## Sr₂CaI₆ (C2/m, #12), sheet, 2-layer stack
HSE06+D3 results
EA: 2.41 eV

## Sc₄AgZn₅ (P4/mmm, #123), (110) surface plane, thickness t = 6.9 Å
DFT-HSE06 results
DOS near E_F (about ±0.2 eV): 0.635 states/eV per atom

## TaSi₂C₃ (Cmc2₁, #36), (110) surface plane, thickness t = 9.8 Å
DFT-PBEsol results
E_vac − E_F: 3.52 eV

## Mn₂Co₄SnPb (P4/mmm, #123)
r²SCAN+rVV10 results
average volume per atom: 13.4 Å³ per atom